Calculated properties

Within r2SCAN, Ta3Pt (Pm-3n, #223) is found to have a shear modulus of 109 GPa, a Young's modulus of 284 GPa, a Poisson ratio of 0.30, a density of 17.8 g/cm³, a hydrostatic bulk modulus of 240 GPa and a universal anisotropy index of 0.66.
Within r2SCAN, La2Rh4As3P (P-4m2, #115) is found to have a shear modulus of 55.8 GPa, a Young's modulus of 147 GPa, a Poisson ratio of 0.32, a density of 8.60 g/cm³, a hydrostatic bulk modulus of 136 GPa and a universal anisotropy index of 0.55.
Within HSE06, CuB2S4O16 (P-1, #2) is found to have a calculated least direct gap of 4.46 eV.
Within r2SCAN, ScNbPt6 (P4/mmm, #123) is found to have a calculated band gap with spin-orbit coupling of 0.00 eV.
CaPtCuGa2 (I-4m2, #119) was studied in r2SCAN, where its interband ε2 (0.5 eV) equals 86, its interband ε2 (0.75 eV) equals 50, its interband ε2 (1 eV) equals 30, its interband ε2 (1.25 eV) equals 20, its interband ε2 (1.5 eV) equals 14 and its interband ε2 (2 eV) equals 7.9.
MgPd7Sb2 (I4/mmm, #139) was studied in r2SCAN, where its unscreened plasma energy of free electrons equals 4.90 eV, its least unscreened plasma energy over polarisations equals 4.63 eV, its plasmonic quality −ε1/ε2 at 633 nm equals 0.44, its sunlight absorbed by an opaque piece equals 36 %, its daylight through a 10 nm film equals 26 % and its width of hyperbolic range equals 0.00 eV.
Tl3Tm3US8 (R-3m, #166) was studied in r2SCAN+rVV10, where its nearest neighbours (Tm–S) equals 2.70 Å, its nearest neighbours (U–S) equals 2.71 Å and its nearest neighbours (Tl–S) equals 3.22 Å.
Na3Bi2ScO6 (C2/m, #12) was studied in r2SCAN, where its distance to the next valence band equals 0.85 eV.